{"formula": "ZrNbN", "sg": "P4/nmm", "xc": "r2SCAN", "middle principal plasma frequency normalised by the highest": 1, "integrated solar absorptance A_sol of an optically flat surface [%]": 40, "light transmittance τv of a layer of thickness 200 nm under daylight illumination [%]": 0.00, "−ε1/ε2 at 555 nm": 0.40, "reflectivity at 555 nm [%]": 54, "555 nm reflectivity contrast between light polarizations [points]": 9}
{"formula": "LiCaPb", "sg": "P-6m2", "case": "wavelength: 633, thickness: 10", "xc": "r2SCAN", "lowest plasma energy ħω_p over all polarisations [eV]": 2.60, "middle principal plasma frequency normalised by the highest": 0.98, "reflectivity at 633 nm [%]": 45, "−ε1/ε2 at 633 nm": 0.00, "CIELAB lightness": 76, "CIELAB a*": -7}
{"formula": "Ac5GeTe4", "sg": "I4/m", "case": "wavelength: 555, thickness: 200", "xc": "PBEsol", "lowest plasma energy ħω_p over all polarisations [eV]": 3.79, "middle principal plasma frequency normalised by the highest": 0.90, "reflectivity at 555 nm [%]": 26, "−ε1/ε2 at 555 nm": 0.00, "CIELAB lightness": 57.8, "CIELAB a*": -1}
{"formula": "Te2O5", "sg": "P21", "xc": "an optimally tuned hybrid (PBE-based)", "optimally tuned short-range exact-exchange fraction [%]": 24.4, "Wannier function spread (tuning orbital) [Å²]": 0.93}